First-principles data

ordered Al0.375In0.625P [C2/m] / r2SCAN (remark: doubtful: the cell and its end members may not have kept one structure) / AlP–InP mixing energy (P63/mmc endmembers as reference) 60.52 meV/atom